First-principles data

PET-OMat-S (machine-learned potential) gives antiperovskite Sc3InN (Pm-3m) a lowest ω_opt(Γ) (< 0 if imaginary) of 146.8 cm^-1.
DFT-PBEsol gives the barium hafnium tin oxide Ba3HfSn2O9 (P-3m1) a lowest ω_opt(Γ) (< 0 if imaginary) of 93.50 cm^-1, a mean high-frequency relative permittivity of 4.671, an orientation-averaged phonon thermal conductivity at room temperature of 4.911 W/m-K, an in-plane (⊥ c) lattice thermal conductivity at room temperature of 5.081 W/m-K, a κph ∥ c at room temperature of 4.572 W/m-K and an average lattice thermal conductivity of the isotopically pure crystal at room temperature of 4.932 W/m-K.
PET-MAD-S 1.6 (machine-learned potential) predicts that Ca6Se3O2 (C2/m) (+1% biaxial (001) strain at constant perpendicular cell length) has a lowest ω_opt(Γ) (< 0 if imaginary) of 65.54 cm^-1.
DFT-r2SCAN predicts that CuAgIn2Se2Te2 (P1) (+1.5% [010]/[100] shear strain) has a lowest ω_opt(Γ) (< 0 if imaginary) of 39.96 cm^-1.
DFT-r2SCAN gives the tin carbide Sn7C (Pmm2) (uniaxial ε_[001] = +1.5%, ε⊥ = 0) a lowest ω_opt(Γ) (< 0 if imaginary) of 38.53 cm^-1.
r2SCAN+D3(BJ) gives gahnite (zinc aluminate) (ε_[111] = -2.25%, uniaxial) a lowest ω_opt(Γ) (< 0 if imaginary) of 196.1 cm^-1, a mean high-frequency relative permittivity of 3.207, a static refractive index n(0) averaged over directions of 1.791 and a linear birefringence (e-ray index minus o-ray index) of -0.015. When unstrained ZnAl2O4 (gahnite, Fd-3m) is measured, the refractive index is 1.8 (at 589 nm, approximate value).
DFT-PBEsol gives In6AsPS4 (C2/m) a lowest ω_opt(Γ) (< 0 if imaginary) of 57.38 cm^-1.
DFT (LDA) gives intermetallic TiRuAl2 (P-6m2) a lowest ω_opt(Γ) (< 0 if imaginary) of 139.2 cm^-1.
DFT-PBEsol predicts that intermetallic MgV2Rh3 (P4/mmm) has a lowest ω_opt(Γ) (< 0 if imaginary) of 88.69 cm^-1.
DFT-HSE06 gives ZnS (P3m1) (-0.5% biaxial strain in the (10-10) plane) a lowest ω_opt(Γ) (< 0 if imaginary) of 33.44 cm^-1.
DFT-r2SCAN predicts that the barium calcium silver arsenide BaCaAg2As2 (P-3m1) ((11-20) plane strained biaxially by +2%) has a lowest ω_opt(Γ) (< 0 if imaginary) of 44.91 cm^-1.
DFT-HSE06 gives RuAl5 (Pmmm) a lowest ω_opt(Γ) (< 0 if imaginary) of 132.3 cm^-1.